- 4H-carborundum, chlorine-vacancy pair (Cl_C–V_C), 4H polytype, charge +2, spin 1/2, on the quasi-cubic site of C and the quasi-cubic site of C, about C1 symmetry, nucleus: Si with 4 C at 1.88 to 1.89 Å, 6.25 Å from the atom with the most spin: r2SCAN on HSE06 geometries (remark: the isotropic part lacks core polarization) isotropic hyperfine constant a(²⁹Si) -17.1 MHz, silicon-29 dipolar hyperfine coupling constant (A∥ − A_iso)/2 -2.50 MHz
- c-elemental silicon, germanium-iron pair (Ge_Si–Fe_i), charge +1, spin 3/2, about Cs symmetry, nucleus: Si with 4 Si at 2.33 to 2.35 Å, 4.8 Å from the atom with the most spin: r2SCAN on HSE06 geometries (remark: the isotropic part lacks core polarization) isotropic hyperfine constant a(²⁹Si) -6.43 MHz, silicon-29 dipolar hyperfine coupling constant (A∥ − A_iso)/2 -1.75 MHz
- β-trisilicon tetranitride, phosphorus-for-silicon substitution (P_Si), charge 0, spin 1/2, about C1 symmetry, nucleus: Si with 4 N at 1.72 to 1.74 Å, 3.13 Å from the atom with the most spin: hybrid DFT (HSE06) (remark: this charge is never the stable one; the isotropic part lacks core polarization) isotropic hyperfine constant a(²⁹Si) -95.2 MHz, silicon-29 dipolar hyperfine coupling constant (A∥ − A_iso)/2 -5.31 MHz
- α-quartz silicon(IV) oxide [P3221, No. 154], zinc-for-silicon substitution (Zn_Si), charge -1, spin 1/2, about C2 symmetry, nucleus: Si with 4 O at 1.60 to 1.61 Å, 4.1 Å from the atom with the most spin, mean of 2 alike: PBEsol on HSE06 geometries (remark: the isotropic part lacks core polarization) isotropic hyperfine constant a(²⁹Si) -1.35 MHz, silicon-29 dipolar hyperfine coupling constant (A∥ − A_iso)/2 -0.28 MHz